gaseous AlMe(NH3)⁺, doublet, cation of: ammine(methyl)aluminium by ωB97X-D3(BJ) -> zero-point energy 2.021 eV
amorphous gallium zinc oxide with an atomic Ga:Zn ratio of 1:5, Ga atom (bonded to 4 O; 3.09 Å from the defect) at an O vacancy (charge +2; the missing O was bonded to 1 Ga and 2 Zn; nearest metals Zn at 2.3 Å, Zn at 2.6 Å, Zn at 2.7 Å, Zn at 2.7 Å and Ga at 3.1 Å) by HSE06 on r2SCAN geometries (remark: such values missed their lab check; a learned potential made the glass; includes a lasting rearrangement of the glass) -> ⁷¹Ga QCC (C_Q) 27.0 MHz